Computed values

ZnCo2Te4 (space group Fd-3m, no. 227) by HSE06 => calculated least direct gap 1.09 eV, calculated band gap with spin-orbit coupling 0.00 eV
Rh2Pt6Zn (space group C2/m) by r2SCAN => magnetisation 0.21 T, spin polarisation at Fermi level -2 %